At the r2SCAN+U level, CoPdPt2O6 in Cmmm shows a Néel point of 11 K, a mean-field ordering temperature of 15 K, a paramagnetic Curie temperature θ_p of -12 K, a bandwidth of the spin-wave dispersion of 3.3 meV, a maximum magnon propagation speed of 1.4 km/s and a minimum magnon velocity v_min of 0.69 km/s.